{"formula": "bare (1-102)-oriented α-Al2O3 substrate", "case": "ordered monolayer of the phosphonic acid C18H39O3P (R-PO(OH)2 → RPO3H* + H*, R = octadecyl, H* on a surface anion), molecular coverage 4.11 nm⁻², 1 per periodic cell", "xc": "rev-vdW-DF2", "number of gauche torsions along the tails, N_g [per cell]": 0, "average number of bonds anchoring the adsorbate to the surface [per molecule]": 2, "avg. bond length, adsorbate O to substrate Al [angstrom]": 1.85}